Simulation summary

Crystal & Space group & Functional & Remark & Result \\
\hline
GaLi$_2$ScSe$_4$ & No. 82 & r²SCAN+D3(BJ)-ATM & doubtful & hole mass (harmonic mean over directions) 1.405 m_e \\
Se$_3$TeZn$_4$ & No. 8 & HSE & - & hole mass (harmonic mean over directions) 0.409 m_e; shear modulus (Hill average) 11.04 GPa; Young's modulus (Hill average) 29.91 GPa; highest zone-centre vibration of the computed cell 245.5 cm⁻¹; energy of mixing from ZnSe and ZnTe in the I4/m structure 12.49 meV/atom; Poisson's ratio (Hill average) 0.354 \\
BK$_2$O$_4$Sc & No. 82 & r²SCAN & - & hole mass (harmonic mean over directions) 2.140 m_e \\
Cl$_2$Li$_4$O & No. 139 & DFT-LDA & doubtful & hole mass (harmonic mean over directions) 1.640 m_e \\
Br$_3$CsPd & No. 12 & optB88-vdW & - & hole mass (harmonic mean over directions) 2.027 m_e \\
GaInSe$_2$ & No. 15 & r²SCAN & - & hole mass (harmonic mean over directions) 0.439 m_e \\
Mg$_2$Pb$_3$S$_3$Se$_2$ & No. 160 & DFT-LDA & doubtful: the gap is so narrow that the bands may be inverted & hole mass (harmonic mean over directions) 0.207 m_e \\
Al$_2$AsInP$_2$ & No. 8 & r²SCAN & - & hole mass (harmonic mean over directions) 0.305 m_e \\